First-principles data

Q: What does scalar-relativistic LDA give for an isolated pair of neutral Na and Os atoms (lowest electronic state found, relative to the separate atoms) (remark: not checked against measurements; lacks spin-orbit coupling, which matters here)?
A: The interaction energy ΔE_int at 1.5 Å is 9.587 eV, the interaction energy ΔE_int at 1.6 Å is 6.288 eV, the interaction energy ΔE_int at 1.8 Å is 1.987 eV, the interaction energy ΔE_int at 2 Å is -0.144 eV, the interaction energy ΔE_int at 2.2 Å is -1.201 eV and the interaction energy ΔE_int at 2.4 Å is -1.668 eV.

Task: estimate the rev-vdW-DF2 result for the reaction RhHF5* → RhF5* + H* on Rh(111) (remark: this method missed its lab check).
Answer: energy barrier for the surface reaction from the adsorbed initial state 0.03 eV